orthorhombic Ni<sub>2</sub>Si (dinickel silicide) (space group Pnma), vacancy-mediated migration of Mo, Ni-substitutional, in a pair with V_Ni, axes chosen so that c > a > b / optB86b-vdW on r2SCAN geometries (remark: not checked against measurements; activation energies built on it missed their lab check) / migration barrier (along [010]): 1.78 eV / upper bound on the migration barrier (in all three dimensions): 2.29 eV / top of the highest hop in which the guest moves (above the lowest guest-vacancy pair): 1.55 eV